Within HSE, Mo₄W₄Nb₃Ta₃ [Amm2] (Amm2 ordering, 33% unlike pairs) is found to have a calculated bandgap energy of 0.00 eV.